Simulation summary

Compound & Symmetry & System & Functional & Lowest static phonon frequency in the supercell at 300 K (SCPH, machine-learned potential) [1/cm] & Static-limit frequency of the lowest-lying mode that doubles the unit cell, from SCPH at 300 K with a machine-learned force field [1/cm] & Static SCPH frequency of the lowest zone-center optical mode (when polar) at 300 K using an MLIP [1/cm] & Anharmonicity measure σ^A at 300 K (SCPH, MLIP) & F$_{vib}$(300 K, SCPH, MLIP) [meV per atom] & Dynamical stabilization temperature (SCPH, machine-learned potential) [K] \\
\hline
LaOSbZn & P4/nmm, No. 129 & temperature: 300 & PET-MAD, anharmonic (SCPH), on a structure that the potential relaxed and DFT didn't & 25 & 25 & 54 & 0.25 & -28.7 & 0.0 \\